V7Ru (space group Im-3m) | MACE-MPA-0 (machine-learned potential) | longitudinal speed of sound in a polycrystal 6.462 km/s | transverse speed of sound in a polycrystal 3.042 km/s | elastic Debye temperature 428.1 K
MgCdZn2Te4 (space group I-4) | GGA-PBEsol | longitudinal speed of sound in a polycrystal 3.570 km/s | transverse speed of sound in a polycrystal 1.814 km/s | elastic Debye temperature 193.3 K
CsRbTeF4Br2 (space group I-4m2) | GGA-PBEsol | longitudinal speed of sound in a polycrystal 2.210 km/s | transverse speed of sound in a polycrystal 0.978 km/s | elastic Debye temperature 106.6 K
K3Tl2InI6 (space group Cm) | GGA-PBEsol | longitudinal speed of sound in a polycrystal 2.191 km/s | transverse speed of sound in a polycrystal 1.110 km/s | elastic Debye temperature 106.4 K
Al3P2As (space group Imm2) | GGA-PBEsol | longitudinal speed of sound in a polycrystal 7.026 km/s | transverse speed of sound in a polycrystal 3.923 km/s | elastic Debye temperature 469.4 K
CrRh5 (space group Cmmm) | r²SCAN | longitudinal speed of sound in a polycrystal 6.201 km/s | transverse speed of sound in a polycrystal 3.625 km/s | elastic Debye temperature 501.2 K
Mg2SnGeO6 (space group R3) | GGA-PBEsol | longitudinal speed of sound in a polycrystal 7.255 km/s | transverse speed of sound in a polycrystal 4.072 km/s | elastic Debye temperature 615.6 K
Fr2AgBiCl6 (space group Fm-3m) | PET-MAD-S 1.6 (machine-learned potential) | longitudinal speed of sound in a polycrystal 2.965 km/s | transverse speed of sound in a polycrystal 1.522 km/s | elastic Debye temperature 160.7 K